DFT results

compound; space group; case; functional; remark; result; lab value
Ca4As2S; P3m1; -; LAK; doubtful; electronic DOS in a window of about ±0.2 eV centered on the Fermi energy 0.479 states/eV per atom; -
Hf5ZrN6; P2/m; -; r2SCAN+rVV10; -; electronic DOS in a window of about ±0.4 eV centered on the Fermi energy 0.289 states/eV per atom; -
TaWRh6; P4/mmm; -; DFT-PBEsol; -; electronic DOS in a window of about ±0.2 eV centered on the Fermi energy 0.561 states/eV per atom; -
face-centered cubic aluminum; -; -; DFT-PBE; -; θD from elastic constants 455.6 K; Debye temperature = 398 K (fcc)
NiAl2; P-3m1; -; MEAM (force field); without LO-TO splitting; ω_max(Γ) 314 cm⁻¹; -
Hf2Zr3NbN6; P3m1; strained +3.6% in shear between [1-100] and [0001]; DFT (r2SCAN); -; electronic DOS in a window of about ±0.4 eV centered on the Fermi energy 0.270 states/eV per atom; -
NbRe3S4Te4; R3m; -; DFT (LDA); -; electronic DOS in a window of about ±0.4 eV centered on the Fermi energy 0.387 states/eV per atom; -
Sc3In2N5; R-3m; -; MACE-MPA-0 (machine-learned potential); -; E_form -1.05 eV per atom; -
V2MnCoP2; R3m; -; PBE+U; -; volume per atom 12.9 Å³/atom; -
SnPtSe4; -; free-standing 2D crystal, biaxial strain ε∥ = +2%; PET-OMAD-S (machine-learned potential); without LO-TO splitting; ω_max(Γ) 225 cm⁻¹; -
aluminium telluride (Al2Te3); P61; -; PBE0@PBE; -; computed direct gap Eg,dir 2.858 eV; Al2Te3 (wurtzite, P63mc): optical gap = 2.2 eV (300 K)
Na2SnTeO6; R-3; -; DFT-PBEsol; -; effective mass of electrons 0.54 mₑ; -